Calculated properties

| crystal | space group | system | theory | remark | ²⁹Si A-tensor principal component of least magnitude [MHz] | intermediate-magnitude principal value of the ²⁹Si hyperfine tensor [MHz] | ²⁹Si HF tensor principal value Aii (largest in magnitude) [MHz] |
|---|---|---|---|---|---|---|---|
| zinc-blende SiGe | - | substitutional mercury impurity at the silicon site, an ordered alloy, charge 0, spin 1, about C3v symmetry, nucleus: Si with 4 Ge at 2.39 to 2.41 Å, 2.39 Å from the atom with the most spin, mean of 6 alike | HSE06 | the ground state is unsure; the isotropic part lacks core polarization | 0.53 | 0.99 | -5.37 |
| 4H-SiC | No. 186 | phosphorus-oxygen pair (P_C–O_i), 4H polytype, charge 0, spin 1/2, on the quasi-cubic site of C, about C1 symmetry, nucleus: Si with 4 C at 1.91 to 1.93 Å, 3.18 Å from the atom with the most spin | HSE06 | this charge is never the stable one; probably depends on the cell's size; sensitive to the k-mesh; the isotropic part lacks core polarization | -48.9 | -49.2 | -50.2 |
| quartz (SiO2) | No. 154 | magnesium-tin pair (Mg_Si–Sn_Si), charge -1, spin 1/2, about C1 symmetry, nucleus: Si with 4 O at 1.60 to 1.62 Å, 4.62 Å from the atom with the most spin | HSE06 | HSE06, which gave the structure, may spread the hole too far; the isotropic part lacks core polarization | 0.79 | 1.01 | 1.03 |
| wurtzite AlN | No. 186 | silicon-titanium pair (Si_Al–Ti_Al), charge 0, spin 1, about C1 symmetry, nucleus: Si with 4 N at 1.72 to 1.79 Å, part of the defect, 3.17 Å from the atom with the most spin | HSE06 | the isotropic part lacks core polarization | -16.9 | -17.7 | -19.3 |
| β-Si3N4 | No. 176 | substitutional vanadium impurity at the silicon site, charge 0, spin 1/2, about Cs symmetry, nucleus: Si with 4 N at 1.72 to 1.73 Å, 3.08 Å from the atom with the most spin | HSE06 | the isotropic part lacks core polarization | -13.6 | -13.8 | -17.9 |
| diamond cubic Si | - | substitutional chlorine, charge 0, spin 1/2, about C1 symmetry, nucleus: Si with 3 Si at 2.31 to 2.32 Å, with the most spin | HSE06 | may be spin-contaminated; the isotropic part lacks core polarization | -163 | -164 | -336 |